{"compound": "Ca2MnBiO6", "space_group": "C2/m", "method": "v2-sregTM", "total magnetic moment per atom [Bohr magnetons per atom]": 0.30}
{"compound": "ScRh2NiB", "space_group": "P4/mmm", "method": "DFT-PBEsol", "volume per atom [Å^3/atom]": 12.8}